DFT results

rev-vdW-DF2 predicts that monoclinic Ac4SiGeI4 [P2/m] (-1.2% (001) biaxial strain) has a cell parameter a of 7.909 Å, a lattice constant b of 4.574 Å, a c-axis length of 11.39 Å, a mass per unit volume of 6.279 g/cm^3, a ⟨dNN⟩ of 3.258 Å and a smallest first-neighbour distance of actinium of 3.160 Å.
hybrid DFT (HSE06) gives tetragonal MgGa2SiN4 [I-42m] a theoretical lowest direct bandgap of 4.400 eV.
BEEF-vdW gives orthorhombic intermetallic Fe6Pt5Ni [Immm] a theoretical E_gap of 0.00 eV.
r2SCAN+D3(BJ) predicts that monoclinic platinum tantalum telluride PtTa2Te6 [C2/m] has a DOS near EF (about ±0.2 eV) of 0.481 states/eV per atom.
LAK gives WMoRuCu [Pmm2] a DOS near EF (about ±0.2 eV) of 0.687 states/eV per atom and a ⟨vF⟩ of 4.251 10⁵ m/s.
hybrid DFT (HSE06) predicts that tetragonal tantalum ruthenium aluminum germanide TaRu2Al2Ge [I4/mmm] has a lowest zone-center optical phonon frequency (negative if imaginary) of 50.90 cm-1.
DFT (PBEsol) predicts that tetragonal intermetallic Mn2PdAl3 [P4/mmm] (collinear AFM, moments changing sign from one (100) plane to the next) has a net magnetic moment μ of 0.00 μ_B/atom.
DFT (LDA) predicts that tetragonal intermetallic RuCo3Pt2Ni2 [P-4m2] (under 4 GPa) has a DOS near EF (about ±0.2 eV) of 1.409 states/eV per atom, a spin polarisation in the vicinity of the Fermi level of -35.06 % and a maximum atom-resolved spin moment of 1.509 Bohr magnetons.
HISS+SOC predicts that rhombohedral BaTl2Se2O8 [R-3m] has a theoretical E_gap of 5.91 eV.
SevenNet-l3i5 (machine-learned potential) gives tetragonal rubidium potassium holmium fluoride Rb2KHoF6 [I4/m] a lowest zone-center optical phonon frequency (negative if imaginary) of -49.19 cm-1.
DFT (PBEsol) gives trigonal K6OSe2 [P-3m1] (+4.5% [1-100]/[0001] shear strain) an optical absorption threshold at 10 per micron of 2.954 eV, a R at 589 nm of 14.70 %, a refractive index at 589 nm of 2.236, an extinction coefficient at 589 nm of 0.115, a refractive index at 193 nm of 1.144 and an extinction coefficient at 193 nm of 1.288.
DFT (r2SCAN) predicts that rhombohedral intermetallic Y2Zr2Rh3 [R-3m] (-0.5% (0001) biaxial strain) has a theoretical E_gap of 0.00 eV.
WC gives hexagonal iron aluminum germanide Fe3AlGe2 [P6/mmm] (FM) a DOS near EF (about ±0.4 eV) of 0.631 states/eV per atom, a spin polarisation in the vicinity of the Fermi level of -54.34 % and a maximum atom-resolved spin moment of 1.447 Bohr magnetons.
MACE-MPA-0+D3(BJ) (machine-learned potential) gives monoclinic MgIn2SeSTe2 [Cm] a relative energy vs. the P1 ordering with 67% heteroatomic pairs of 3.041 meV/atom.
PET-OMAD-S (machine-learned potential) predicts that hexagonal PdGe (palladium monogermanide) [P63/mmc] has a B0 of 134 GPa.
SCAN predicts that trigonal NaGeBiTe3 [P3m1] ([0001] axis strained uniaxially by +1%) has an effective mass of electrons of 0.18 m0.